Relaxed structures from a DFT study of interstitial H near the interface of amorphous HfO2 on monolayer WS2

They can include metastable forms and reference structures, such as a clean host or a free molecule. Learned potentials proposed many of the starting structures, and made any amorphous part.

A periodic cell (H9Hf46O96S32W16, charge -1), relaxed in r2SCAN+rVV10:
199
Lattice="12.6808 0 0 0 10.9819 0 0 0 19.6542" pbc="T T T"
S 7.641 1.42 1.291
S 10.876 6.88 1.443
S 1.365 1.419 1.507
S 4.519 1.423 1.524
S 10.855 1.392 1.546
S 9.282 4.138 1.5
S 12.455 4.137 1.505
S 2.939 4.155 1.536
S 6.116 4.155 1.51
S 1.37 6.89 1.494
S 4.509 6.931 1.522
S 7.692 6.928 1.464
S 2.962 9.665 1.497
S 6.107 9.695 1.519
S 9.318 9.722 1.492
S 12.502 9.65 1.463
W 9.086 0.627 3.042
W 7.694 3.12 3.041
W 9.27 6.017 3.026
W 12.448 5.982 3.048
W 1.38 8.726 3.046
W 10.936 8.704 3.007
W 7.705 8.754 3.027
W 2.924 0.495 3.083
W 12.494 0.457 3.065
W 6.201 0.578 3.061
W 1.353 3.24 3.095
W 10.866 3.245 3.079
W 4.529 3.252 3.083
W 2.949 5.989 3.082
W 6.127 6.026 3.05
W 4.521 8.753 3.077
S 9.315 9.683 4.523
S 1.337 1.401 4.646
S 4.54 1.414 4.632
S 10.816 1.373 4.62
S 6.15 4.171 4.602
S 9.251 4.169 4.609
S 12.439 4.172 4.637
S 1.356 6.9 4.624
S 4.549 6.915 4.634
S 7.712 6.945 4.598
S 10.85 6.904 4.59
S 2.943 9.643 4.639
S 12.481 9.611 4.593
S 6.14 9.682 4.621
S 2.957 4.165 4.659
S 7.651 1.455 4.79
H 8.97 10.094 6.657
H 11.389 7.431 6.812
H 8.951 3.375 7.151
O 2.48 2.046 7.273
O 11.899 10.667 7.31
O 12.018 2.575 7.399
H 6.278 5.415 7.39
O 12.165 7.507 7.387
O 9.147 10.711 7.382
Hf 10.684 1.183 7.492
O 1.565 4.749 7.642
O 6.678 6.281 7.577
O 3.62 6.603 7.65
O 5.312 3.857 7.813
O 4.289 9.775 7.855
O 8.909 2.823 7.953
O 1.892 9.761 8.014
Hf 3.085 0.513 8.341
O 5.15 1.076 8.297
Hf 3.574 4.708 8.261
Hf 1.014 2.842 8.364
O 11.011 4.971 8.391
Hf 12.636 9.28 8.428
O 7.542 8.942 8.514
Hf 0.092 5.819 8.582
Hf 6.577 2.572 8.655
Hf 3.239 8.199 8.661
Hf 5.965 10.187 8.862
O 1.288 7.489 9.114
O 7.483 0.652 9.274
O 1.029 1.1 9.325
Hf 7.18 7.01 9.276
O 10.414 0.733 9.432
O 9.094 6.407 9.449
Hf 9.087 10.038 9.411
O 10.695 8.828 9.453
O 2.98 3.187 9.604
O 7.451 4.391 9.591
Hf 9.586 4.375 9.622
O 5.275 8.055 9.602
O 0.613 4.25 9.959
O 3.662 5.559 10.159
O 3.154 0.184 10.355
O 0.428 9.686 10.399
O 5.946 2.515 10.541
O 12.157 6.53 10.471
O 11.112 3.175 10.611
O 3.042 8.289 10.803
O 5.776 10.543 10.804
O 8.421 8.515 10.883
O 8.544 2.632 11.045
Hf 10.187 7.334 10.965
O 6.482 6.204 11.126
Hf 1.157 0.511 11.208
Hf 0.862 7.911 11.206
Hf 10.286 1.546 11.325
Hf 4.601 6.949 11.316
O 8.862 10.902 11.342
Hf 7.087 1.043 11.446
Hf 2.881 4.015 11.426
O 10.228 5.318 11.412
Hf 6.821 4.141 11.571
Hf 12.168 4.669 11.652
Hf 4.024 10.169 11.878
O 1.475 5.476 11.993
O 1.744 2.314 12.112
O 12.027 0.743 12.23
O 11.614 8.244 12.175
O 4.842 4.245 12.277
O 5.222 8.582 12.512
O 2.066 10.249 12.528
Hf 8.237 9.274 12.787
O 9.261 7.377 13.025
O 4.539 0.59 13.099
O 6.842 2.412 13.081
O 8.177 4.65 13.058
O 1.497 7.902 13.073
O 3.734 6.544 13.159
O 7.129 10.862 13.221
O 9.789 1.666 13.341
O 12.269 3.579 13.414
O 9.934 9.814 13.57
O 2.742 4.042 13.69
O 12.171 6.154 13.676
Hf 1.777 6.092 14.017
Hf 11.168 0.336 14.142
Hf 1.302 2.621 14.147
Hf 11.037 7.927 14.102
O 6.001 5.943 14.193
Hf 8.499 2.986 14.329
Hf 4.613 4.471 14.43
Hf 8.03 6.261 14.4
Hf 5.007 7.739 14.358
O 7.162 8.294 14.415
Hf 1.604 9.465 14.411
Hf 5.901 0.882 14.496
O 12.24 9.569 14.605
O 1.726 0.58 14.674
O 3.553 9.112 14.88
O 4.783 2.518 15.124
Hf 11.542 4.798 15.182
O 9.963 6.151 15.162
O 12.446 1.724 15.422
O 0.918 4.594 15.354
O 1.377 7.558 15.416
O 10.186 3.246 15.491
O 7.79 4.506 15.529
O 3.43 5.846 15.487
O 7.532 1.761 15.626
O 5.717 10.285 15.717
O 10.322 0.451 15.909
O 9.777 8.708 15.928
O 2.267 2.649 16.119
O 11.942 6.638 16.374
O 5.233 7.78 16.383
O 7.826 6.889 16.479
O 5.267 4.507 16.595
Hf 7.086 8.854 16.628
Hf 1.367 0.787 16.704
O 1.602 9.731 16.669
Hf 3.925 9.54 16.881
Hf 11.184 2.156 17.052
Hf 4.242 2.566 17.099
Hf 10.108 7.103 17.138
O 11.798 4.144 17.178
O 8.045 10.532 17.222
O 3.363 0.573 17.258
Hf 1.211 4.039 17.32
Hf 0.787 7.777 17.261
Hf 7.185 5.063 17.355
Hf 10.107 10.154 17.435
Hf 3.794 6.052 17.462
O 12.08 0.125 17.705
Hf 7.684 1.559 17.652
O 1.575 5.984 17.844
O 3.036 7.959 17.8
O 11.499 8.505 17.941
O 5.734 1.656 17.953
O 0.528 2.238 17.992
O 7.857 3.446 18.149
O 3.215 4.078 18.053
O 9.74 1.284 18.19
O 5.655 9.347 18.171
O 9.127 5.668 18.26
O 8.823 8.468 18.268
O 5.654 6.063 18.511
H 12.301 0.199 18.648
H 9.472 4.959 18.821
H 5.873 10.04 18.809
H 5.804 6.702 19.219
H 8.686 8.356 19.219

A periodic cell (H9Hf46O96S32W16, charge +1), relaxed in HSE06+D3(BJ):
199
Lattice="12.6808 0 0 0 10.9819 0 0 0 19.6542" pbc="T T T"
S 7.536 6.805 1.547
S 10.716 6.794 1.546
S 1.183 1.296 1.62
S 4.353 1.304 1.571
S 7.531 1.305 1.56
S 10.714 1.311 1.599
S 2.769 4.039 1.578
S 5.943 4.046 1.55
S 9.135 4.043 1.565
S 12.304 4.042 1.571
S 1.201 6.798 1.55
S 4.351 6.807 1.564
S 2.787 9.556 1.562
S 5.944 9.552 1.575
S 9.117 9.566 1.595
S 12.299 9.558 1.554
W 2.783 0.388 3.137
W 5.945 0.396 3.12
W 9.109 0.406 3.128
W 12.289 0.377 3.145
W 1.195 3.138 3.148
W 4.366 3.135 3.117
W 7.532 3.141 3.101
W 10.715 3.152 3.133
W 2.782 5.88 3.11
W 5.951 5.883 3.095
W 9.119 5.887 3.095
W 12.301 5.884 3.103
W 1.202 8.626 3.101
W 4.364 8.631 3.117
W 7.522 8.623 3.11
W 10.724 8.622 3.098
S 7.534 6.794 4.648
S 10.701 6.793 4.641
S 9.121 9.518 4.631
S 1.188 1.294 4.689
S 4.369 1.311 4.678
S 7.519 1.323 4.671
S 10.691 1.314 4.678
S 2.798 4.062 4.676
S 5.955 4.062 4.65
S 9.11 4.069 4.658
S 12.296 4.081 4.678
S 1.206 6.798 4.656
S 4.374 6.793 4.654
S 2.779 9.529 4.671
S 5.949 9.542 4.674
S 12.303 9.511 4.653
H 9.016 10.133 6.703
H 11.268 7.46 6.987
H 9.015 3.423 7.149
O 2.494 2.074 7.234
O 12.057 2.599 7.347
O 11.9 10.694 7.279
O 12.142 7.549 7.375
O 9.156 10.804 7.376
H 6.298 5.449 7.462
Hf 10.722 1.223 7.56
O 1.604 4.797 7.632
O 6.73 6.311 7.568
O 3.639 6.648 7.668
O 5.335 3.918 7.821
O 4.312 9.837 7.827
O 8.955 2.842 7.921
O 1.911 9.818 7.969
Hf 3.102 0.562 8.326
O 5.18 1.127 8.27
Hf 1.044 2.89 8.34
Hf 3.602 4.759 8.309
O 11.022 5.042 8.343
Hf 12.659 9.324 8.415
O 7.572 9.011 8.495
Hf 0.118 5.861 8.578
Hf 3.254 8.268 8.63
Hf 6.597 2.625 8.67
Hf 5.984 10.245 8.851
O 1.298 7.561 9.073
O 7.502 0.705 9.273
O 1.066 1.153 9.306
Hf 7.218 7.081 9.258
O 9.119 6.459 9.441
O 10.715 8.868 9.426
Hf 9.109 10.082 9.421
O 10.464 0.745 9.46
O 2.973 3.238 9.61
O 7.509 4.403 9.576
Hf 9.631 4.44 9.604
O 5.311 8.12 9.567
O 0.567 4.284 9.896
O 3.724 5.562 10.199
O 3.179 0.212 10.336
O 0.455 9.745 10.369
O 5.968 2.57 10.54
O 12.228 6.569 10.473
O 11.114 3.219 10.598
O 3.076 8.328 10.754
O 5.796 10.584 10.789
Hf 10.238 7.377 10.939
O 8.466 8.56 10.87
O 8.554 2.667 11.066
O 6.505 6.24 11.073
Hf 1.197 0.562 11.191
Hf 0.906 7.986 11.185
Hf 10.3 1.6 11.33
Hf 4.642 7.017 11.278
O 8.878 10.951 11.334
Hf 7.103 1.087 11.436
O 10.287 5.372 11.381
Hf 2.991 4.011 11.482
Hf 6.874 4.19 11.565
Hf 12.221 4.687 11.635
Hf 4.053 10.217 11.87
O 1.529 5.415 11.999
O 1.821 2.329 12.123
O 11.67 8.28 12.135
O 12.056 0.805 12.193
O 4.926 4.232 12.316
O 5.228 8.616 12.515
O 2.087 10.258 12.494
Hf 8.28 9.323 12.772
O 8.233 4.713 13.049
O 9.31 7.425 13.011
O 1.565 7.898 13.045
O 4.569 0.664 13.058
O 6.884 2.459 13.08
O 3.797 6.531 13.103
O 7.149 10.896 13.192
O 9.852 1.751 13.331
O 12.363 3.64 13.416
O 9.98 9.859 13.523
O 2.826 4.052 13.725
O 12.235 6.196 13.741
Hf 1.834 6.096 13.992
Hf 11.237 0.387 14.1
Hf 11.075 8.005 14.052
Hf 1.36 2.631 14.159
O 6.099 5.978 14.167
Hf 8.552 3.057 14.27
Hf 5.026 7.717 14.334
Hf 5.927 0.931 14.45
Hf 4.7 4.507 14.449
Hf 8.123 6.323 14.424
O 7.221 8.336 14.413
Hf 1.639 9.477 14.386
O 12.294 9.643 14.523
O 1.755 0.573 14.669
O 3.578 9.083 14.852
O 4.835 2.545 15.18
Hf 11.667 4.855 15.235
O 10.108 6.263 15.185
O 12.466 1.754 15.364
O 1.022 4.626 15.391
O 3.531 5.951 15.437
O 1.276 7.552 15.394
O 10.244 3.375 15.459
O 7.926 4.584 15.526
O 7.571 1.812 15.564
O 5.741 10.328 15.671
O 10.222 0.504 15.791
O 10.069 8.732 15.906
O 2.269 2.616 16.128
O 5.276 7.797 16.375
O 5.407 4.629 16.542
O 7.934 6.992 16.527
Hf 7.084 8.917 16.554
O 1.666 9.719 16.633
Hf 1.325 0.74 16.707
O 12.049 6.32 16.756
Hf 3.948 9.548 16.837
Hf 11.034 2.105 16.914
Hf 4.253 2.446 17.118
O 3.414 0.532 17.224
Hf 10.266 7.147 17.168
O 8.143 10.473 17.179
O 12.06 3.774 17.322
Hf 7.291 5.088 17.348
Hf 0.933 7.74 17.284
Hf 1.378 4.064 17.355
Hf 3.957 6.076 17.425
Hf 10.348 10.202 17.378
Hf 7.717 1.515 17.53
O 12.126 0.405 17.559
O 3.102 7.981 17.804
O 1.81 5.951 17.871
O 11.78 8.577 17.851
O 5.798 1.582 17.985
O 3.419 4.081 17.995
O 7.893 3.408 18.092
O 5.687 9.444 18.137
O 9.711 1.249 18.182
O 9.252 5.661 18.244
O 1.376 2.17 18.35
O 9.23 8.564 18.378
O 5.78 6.101 18.553
H 5.869 10.285 18.569
H 9.623 4.912 18.714
H 0.947 1.924 19.174
H 5.97 6.823 19.155
H 9.178 8.492 19.333

A periodic cell (H9Hf46O96S32W16, charge +1), relaxed in HSE06+D3(BJ):
199
Lattice="12.6808 0 0 0 10.9819 0 0 0 19.6542" pbc="T T T"
S 1.353 1.424 1.535
S 4.503 1.429 1.537
S 7.671 1.425 1.512
S 10.866 1.431 1.538
S 6.087 4.165 1.525
S 9.281 4.154 1.523
S 12.454 4.157 1.525
S 1.357 6.907 1.516
S 4.498 6.928 1.548
S 7.673 6.91 1.505
S 10.863 6.897 1.491
S 2.944 9.673 1.523
S 6.089 9.673 1.54
S 9.275 9.68 1.509
S 12.463 9.67 1.494
S 2.928 4.163 1.553
W 9.266 5.999 3.047
W 10.873 8.737 3.027
W 2.927 0.51 3.092
W 6.094 0.514 3.082
W 9.261 0.515 3.061
W 12.448 0.498 3.076
W 1.345 3.249 3.098
W 4.516 3.253 3.092
W 7.682 3.256 3.062
W 10.864 3.262 3.084
W 2.93 5.999 3.09
W 6.098 6.001 3.071
W 12.448 5.997 3.06
W 1.355 8.741 3.055
W 7.681 8.741 3.053
W 4.515 8.752 3.088
S 1.328 1.408 4.634
S 4.514 1.423 4.644
S 7.681 1.431 4.621
S 10.84 1.413 4.621
S 2.937 4.171 4.648
S 6.11 4.176 4.624
S 9.265 4.181 4.617
S 12.442 4.186 4.632
S 1.343 6.919 4.622
S 4.523 6.916 4.634
S 7.691 6.919 4.606
S 10.846 6.916 4.582
S 9.283 9.635 4.565
S 12.448 9.633 4.589
S 2.921 9.653 4.632
S 6.113 9.659 4.632
H 9.032 10.106 6.702
H 11.273 7.429 6.945
O 2.47 2.027 7.241
H 9.003 3.395 7.164
O 11.859 10.649 7.283
O 12.034 2.568 7.354
O 12.129 7.511 7.375
O 9.124 10.781 7.378
H 6.287 5.417 7.454
Hf 10.699 1.193 7.576
O 1.575 4.76 7.633
O 6.716 6.278 7.572
O 3.614 6.614 7.654
O 5.311 3.877 7.82
O 4.282 9.791 7.847
O 8.935 2.805 7.928
O 1.881 9.772 7.98
Hf 3.071 0.516 8.336
O 5.151 1.084 8.28
Hf 1.023 2.852 8.344
Hf 3.577 4.727 8.292
O 10.989 5 8.363
Hf 12.627 9.284 8.419
O 7.542 8.972 8.509
Hf 0.085 5.82 8.583
Hf 3.225 8.219 8.643
Hf 6.563 2.582 8.68
Hf 5.955 10.207 8.864
O 1.267 7.515 9.085
O 7.477 0.665 9.285
O 1.029 1.114 9.312
Hf 7.182 7.044 9.271
O 10.681 8.828 9.434
Hf 9.081 10.047 9.431
O 10.441 0.713 9.475
O 9.079 6.413 9.461
O 2.949 3.202 9.598
O 7.476 4.35 9.592
Hf 9.598 4.394 9.623
O 5.275 8.07 9.586
O 0.548 4.25 9.908
O 3.682 5.536 10.186
O 3.142 0.18 10.347
O 0.416 9.702 10.379
O 12.18 6.538 10.475
O 5.938 2.521 10.553
O 11.087 3.176 10.618
O 3.038 8.284 10.771
O 5.765 10.549 10.799
O 8.431 8.525 10.881
Hf 10.197 7.337 10.954
O 8.534 2.62 11.088
O 6.468 6.195 11.091
Hf 1.157 0.518 11.199
Hf 0.865 7.941 11.193
Hf 4.601 6.968 11.3
Hf 10.281 1.554 11.36
O 10.247 5.33 11.396
O 8.861 10.906 11.35
Hf 7.081 1.044 11.455
Hf 2.934 3.984 11.458
Hf 6.834 4.139 11.575
Hf 12.182 4.662 11.644
Hf 4.021 10.181 11.876
O 1.495 5.402 11.992
O 1.763 2.304 12.114
O 12.034 0.75 12.24
O 11.621 8.246 12.162
O 4.872 4.215 12.307
O 5.194 8.581 12.512
O 2.055 10.231 12.508
Hf 8.257 9.28 12.79
O 9.269 7.384 13.018
O 4.54 0.606 13.083
O 6.85 2.409 13.089
O 8.183 4.659 13.061
O 3.753 6.518 13.146
O 1.512 7.876 13.053
O 7.123 10.851 13.209
O 9.808 1.661 13.362
O 12.281 3.575 13.409
O 9.951 9.812 13.573
O 2.77 4.018 13.702
O 12.186 6.148 13.673
Hf 1.793 6.07 13.999
Hf 11.192 0.324 14.146
Hf 1.311 2.611 14.142
Hf 11.05 7.924 14.076
O 6.016 5.938 14.208
Hf 8.523 3.001 14.306
Hf 5.009 7.723 14.348
Hf 4.634 4.458 14.438
Hf 8.042 6.265 14.407
O 7.166 8.292 14.406
Hf 1.614 9.444 14.396
Hf 5.9 0.883 14.474
O 12.253 9.554 14.597
O 1.725 0.558 14.671
O 3.564 9.103 14.87
O 4.806 2.509 15.153
Hf 11.563 4.795 15.177
O 9.983 6.164 15.154
O 0.935 4.571 15.345
O 12.461 1.715 15.422
O 1.384 7.54 15.399
O 10.198 3.25 15.493
O 7.812 4.508 15.537
O 3.451 5.838 15.48
O 7.548 1.763 15.587
O 5.731 10.297 15.716
O 10.333 0.452 15.913
O 9.788 8.714 15.937
O 2.285 2.623 16.12
O 11.957 6.602 16.397
O 5.246 7.796 16.378
O 7.829 6.897 16.483
O 5.277 4.497 16.626
Hf 7.085 8.869 16.599
Hf 1.387 0.768 16.693
O 1.622 9.711 16.662
Hf 3.926 9.514 16.868
Hf 11.204 2.144 17.039
Hf 4.263 2.527 17.116
Hf 10.125 7.1 17.124
O 11.823 4.117 17.175
Hf 0.807 7.749 17.241
O 3.375 0.555 17.278
Hf 1.227 4.011 17.308
O 8.054 10.528 17.257
Hf 7.188 5.066 17.351
Hf 10.122 10.142 17.42
Hf 3.795 6.019 17.454
Hf 7.72 1.577 17.565
O 12.086 0.113 17.704
O 1.601 5.955 17.844
O 3.05 7.935 17.803
O 11.52 8.489 17.939
O 5.783 1.623 17.971
O 0.548 2.213 17.996
O 3.228 4.042 18.062
O 9.741 1.298 18.196
O 7.832 3.449 18.181
O 5.662 9.378 18.171
O 9.145 5.666 18.265
O 8.858 8.459 18.283
O 5.653 6.087 18.529
H 12.32 0.196 18.635
H 5.875 10.196 18.631
H 9.501 4.893 18.708
H 5.817 6.866 19.067
H 8.696 8.275 19.209

A periodic cell (H9Hf46O96S32W16, net moment 1 μB), relaxed in HSE06+D3(BJ):
199
Lattice="12.6808 0 0 0 10.9819 0 0 0 19.6542" pbc="T T T"
H 0.662 4.759 0.425
S 12.449 4.231 1.366
S 1.241 1.422 1.513
S 4.408 1.439 1.528
S 7.574 1.439 1.537
S 2.85 4.178 1.531
S 5.998 4.173 1.529
S 1.263 6.945 1.497
S 4.405 6.941 1.533
S 7.575 6.92 1.512
S 10.74 6.918 1.486
S 2.841 9.688 1.512
S 5.988 9.685 1.538
S 9.16 9.7 1.529
S 12.346 9.693 1.489
S 10.747 1.465 1.571
S 9.184 4.153 1.557
W 1.246 3.267 3.049
W 12.351 6.013 3.02
W 1.247 8.763 3.045
W 10.768 8.75 3.03
W 2.821 0.527 3.076
W 5.987 0.523 3.087
W 9.152 0.522 3.092
W 12.342 0.518 3.073
W 4.415 3.265 3.084
W 7.57 3.268 3.09
W 2.829 6.015 3.068
W 5.992 6.012 3.071
W 9.165 6.007 3.059
W 4.409 8.764 3.079
W 7.569 8.75 3.062
W 10.713 3.255 3.17
S 1.23 1.438 4.613
S 4.4 1.436 4.637
S 7.563 1.436 4.644
S 2.82 4.183 4.622
S 5.986 4.193 4.632
S 12.352 4.205 4.596
S 1.235 6.928 4.598
S 4.41 6.928 4.623
S 7.581 6.929 4.611
S 10.759 6.923 4.575
S 9.174 9.63 4.578
S 12.347 9.648 4.585
S 2.814 9.671 4.619
S 5.997 9.667 4.635
S 10.737 1.398 4.662
S 9.13 4.207 4.665
H 9.028 10.104 6.693
H 11.282 7.418 6.951
O 2.485 2.012 7.23
H 9.013 3.391 7.157
O 12.059 2.562 7.344
O 11.895 10.648 7.281
O 12.146 7.502 7.364
O 9.153 10.769 7.374
H 6.304 5.414 7.46
Hf 10.725 1.185 7.563
O 1.603 4.751 7.631
O 6.731 6.277 7.572
O 3.639 6.605 7.661
O 5.331 3.869 7.816
O 4.306 9.781 7.838
O 8.95 2.801 7.921
O 1.906 9.762 7.971
Hf 3.093 0.505 8.329
O 5.171 1.079 8.271
Hf 1.046 2.843 8.341
Hf 3.6 4.718 8.304
O 11.006 4.995 8.349
Hf 12.651 9.272 8.414
O 7.562 8.967 8.502
Hf 0.105 5.808 8.577
Hf 3.251 8.212 8.646
Hf 6.588 2.579 8.679
Hf 5.977 10.202 8.861
O 1.291 7.505 9.073
O 7.497 0.661 9.269
O 1.058 1.107 9.311
Hf 7.205 7.037 9.276
O 10.706 8.822 9.42
Hf 9.105 10.039 9.422
O 10.464 0.702 9.46
O 9.105 6.411 9.451
O 2.968 3.193 9.598
O 7.492 4.361 9.584
Hf 9.617 4.389 9.618
O 5.299 8.066 9.587
O 0.56 4.24 9.893
O 3.723 5.518 10.193
O 3.171 0.158 10.335
O 0.445 9.692 10.367
O 5.957 2.522 10.546
O 12.206 6.528 10.464
O 11.108 3.175 10.599
O 3.063 8.266 10.768
O 5.792 10.549 10.794
O 8.458 8.519 10.87
Hf 10.224 7.33 10.952
O 8.557 2.623 11.053
O 6.498 6.198 11.096
Hf 1.179 0.506 11.2
Hf 0.885 7.931 11.189
Hf 10.311 1.55 11.343
Hf 4.625 6.958 11.31
O 8.882 10.905 11.333
Hf 7.109 1.046 11.447
O 10.27 5.324 11.388
Hf 2.977 3.963 11.475
Hf 6.864 4.138 11.579
Hf 12.209 4.651 11.643
Hf 4.048 10.176 11.875
O 1.533 5.378 11.981
O 1.816 2.276 12.111
O 11.65 8.242 12.14
O 12.055 0.75 12.214
O 4.912 4.22 12.315
O 5.231 8.58 12.504
O 2.082 10.214 12.497
Hf 8.287 9.279 12.781
O 9.297 7.38 13.011
O 1.539 7.854 13.04
O 4.565 0.615 13.064
O 6.881 2.41 13.068
O 8.21 4.664 13.064
O 3.789 6.518 13.16
O 7.148 10.85 13.194
O 9.83 1.679 13.324
O 12.328 3.563 13.377
O 9.977 9.812 13.545
O 2.816 3.998 13.698
O 12.216 6.136 13.672
Hf 1.814 6.048 13.996
Hf 1.35 2.577 14.149
Hf 11.079 7.928 14.071
Hf 11.207 0.345 14.153
O 6.052 5.943 14.222
Hf 8.565 3.006 14.306
Hf 5.052 7.73 14.347
Hf 8.086 6.274 14.424
O 7.211 8.3 14.41
Hf 1.632 9.424 14.393
Hf 5.928 0.882 14.46
Hf 4.669 4.457 14.464
O 12.28 9.57 14.55
O 1.729 0.516 14.68
O 3.586 9.079 14.851
O 4.828 2.493 15.16
Hf 11.596 4.769 15.189
O 10.033 6.17 15.157
O 0.971 4.535 15.324
O 12.473 1.745 15.362
O 1.384 7.511 15.385
O 10.218 3.263 15.476
O 7.852 4.526 15.54
O 3.459 5.801 15.495
O 7.557 1.775 15.558
O 5.737 10.285 15.681
O 10.221 0.522 15.831
O 9.993 8.693 15.903
O 2.303 2.567 16.111
O 5.265 7.788 16.378
O 12.024 6.502 16.457
O 7.881 6.936 16.509
O 5.322 4.501 16.621
Hf 7.089 8.891 16.599
Hf 1.319 0.701 16.724
O 1.681 9.649 16.653
Hf 3.918 9.484 16.861
Hf 11.259 2.07 17.051
Hf 4.269 2.432 17.117
Hf 10.219 7.101 17.137
O 11.872 4.056 17.172
O 8.112 10.497 17.19
O 3.372 0.512 17.314
Hf 1.27 3.958 17.284
Hf 0.869 7.699 17.26
O 12.107 0.116 17.431
Hf 7.235 5.062 17.355
Hf 10.302 10.166 17.373
Hf 7.781 1.538 17.525
Hf 3.838 5.961 17.464
O 3.089 7.886 17.816
O 5.836 1.549 17.94
O 1.668 5.889 17.877
O 11.674 8.439 17.95
O 0.596 2.198 18.021
O 3.283 3.969 18.059
O 9.777 1.26 18.204
O 7.849 3.421 18.157
O 9.203 5.644 18.249
O 5.673 9.429 18.156
O 9.056 8.506 18.304
O 5.694 6.07 18.545
H 5.856 10.301 18.526
H 9.566 4.856 18.657
H 5.856 6.848 19.084
H 8.965 8.369 19.247
